Calculated properties

Crystal & Symmetry & System & Theory & Remark & Result & measured \\
\hline
MoNiP$_2$ & P$\bar{3}$m1 & at the lattice parameters of CrNiP$_2$ & PBEsol & - & calculated band gap 0.00 eV & - \\
rock salt zinc monoselenide & - & - & r2SCAN+D3(BJ) & - & bulk modulus 85 GPa & ZnSe (zincblende, F-43m): bulk modulus 62 GPa (ultrasonic) \\
CoIO$_4$ & Pnma & - & PBE+U & - & volume 14.2 Å³/atom & - \\
AgSe & Cccm & - & PBEsol & - & density of states within about 0.4 eV of the Fermi level 0.359 states/eV per atom & - \\
InGa$_3$P$_4$ & Cm & biaxial ε$_∥$ = +1.2%, (100) plane & LDA & - & mean electron effective mass 0.10 m_e & - \\
KTlH4N2 & Pm & - & PBEsol & - & mean electron effective mass 0.48 m_e & - \\
Ga$_2$Se$_2$Te & R$\bar{3}$m & - & rVV10 & - & density of states within about 0.2 eV of the Fermi level 0.322 states/eV per atom; shear modulus (Hill average) 9.66 GPa; Young's modulus (Hill average) 26.73 GPa; elastic constant C11 88.08 GPa; elastic constant C12 41.08 GPa; elastic constant C13 21.98 GPa & - \\
LiScFe$_2$O$_4$ & P4/mmm & pressure: 6 GPa & PBE & - & volume 9.7 Å³/atom & - \\
RbPbBr$_3$ (rubidium tribromoplumbate) & Pm$\bar{3}$m & at the lattice parameters of RbCdBr$_3$ & r2SCAN & - & hole mass (harmonic mean over directions) 0.063 m_e & - \\
HfZrO$_4$ (hafnium zirconate) & P2$_1$ & biaxial ε$_∥$ = -1.5%, (010) plane & PBEsol & - & energy relative to the unstrained cell 7.889 meV/atom; mean in-plane stress, positive in tension -7.420 GPa & - \\
Fe$_2$Pt$_3$Ni & P2/m & - & PBE & - & volume 13.8 Å³/atom & - \\
PbCd$_5$S$_2$Se$_4$ & Cm & +1.5% uniaxial deformation along [010] & LDA & - & mean electron effective mass 0.18 m_e & - \\
YB$_3$O$_6$ (yttrium metaborate) & Ibam & biaxial ε$_∥$ = +1.2%, (100) plane & r2SCAN+SOC & - & calculated smallest direct gap 5.793 eV & - \\
InScN$_2$ & P3m1 & -1% uniaxial deformation along [1$\bar{1}$00] & GW (G0W0 from LDA) & - & calculated band gap 2.28 eV & - \\
HfPtS$_4$ & P2/m & biaxial ε$_∥$ = +2%, (100) plane & vdW-DF-C09 & - & lowest optical phonon at the zone centre (negative if imaginary) -79.42 cm⁻¹ & - \\
Ni2SiGe & Pmc21 & - & PBEsol & - & volume 12.5 Å³/atom & - \\
InGaSb2 & P3m1 & - & vdW-DF & - & volume 35.7 Å³/atom & - \\
Pt$_2$GeSi & Pmn2$_1$ & pressure: 10 GPa & TPSS & - & density of states within about 0.2 eV of the Fermi level 0.223 states/eV per atom & - \\
LaAl$_6$ & Pm$\bar{3}$m & - & PBEsol & doubtful: the average over energy may be far from the value at the Fermi level itself, and can even change the other way & density of states within about 0.2 eV of the Fermi level 2.614 states/eV per atom & - \\
LuInSn & Imma & - & PET-OMAD-S (machine-learned potential) & - & shear modulus (Hill average) 19.81 GPa; Young's modulus (Hill average) 54.02 GPa & - \\
CuTaS$_3$ & Amm2 & - & PW91 & - & density of states within about 0.2 eV of the Fermi level 0.402 states/eV per atom & - \\
HfVSe4 & P21/c & - & PBEsol & - & calculated band gap 0.00 eV & - \\
MgRhP$_2$ & R3m & - & PBE & - & density 3.752 g/cm³; mean distance to the nearest neighbour 2.317 Å; lattice constant a 3.882 Å; lattice constant c 19.25 Å; mean distance from the Rh site to its 4 nearest neighbours 2.272 Å & - \\
V$_2$WMoS$_8$ & P$\bar{6}$m2 & biaxial ε$_∥$ = -1.5%, (0001) plane & LDA & - & net magnetic moment 0.00 μB/atom & - \\